Simulation summary

* Al2CS [Pna21, orthorhombic]: r2SCAN+rVV10 calculated band gap 3.14 eV
* RbK2In3O6 [P-3m1, trigonal]: DFT-HSE06 calculated band gap 3.69 eV
* Ga3SeS2 [Cmcm, orthorhombic]: DFT-HSE06 calculated band gap 2.81 eV
* LiBa2Mg2Al5N8 [P42/m, tetragonal]: DFT-HSE06 calculated band gap 3.23 eV
* Li2Al2TiSi3O12 [P21, monoclinic]: DFT-HSE06 calculated band gap 5.71 eV
* smithsonite (zinc(II) carbonate): DFT-HSE06 calculated band gap 5.80 eV
* Hf [Amm2]: DFT-r2SCAN calculated band gap 0.00 eV; vs measured: Hf (hcp, P63/mmc): band gap = 0 eV (a metal, no gap)
* Ni12Cu2Al13Ge2 [P4/m, tetragonal]: DFT-r2SCAN calculated band gap 0.00 eV
* Be2Si2C3 [I-4m2, tetragonal]: GW (G₀W₀@r2SCAN) calculated band gap 1.82 eV
* HfTaP2 [Pmmn, orthorhombic]: DFT-r2SCAN calculated band gap 0.00 eV
* PrMnNi4 [Cmmm, orthorhombic]: DFT-r2SCAN (remark: 4f levels left out) calculated band gap 0.00 eV
* LiSiB6 [Cmce]: DD-r2SCANH calculated band gap 2.48 eV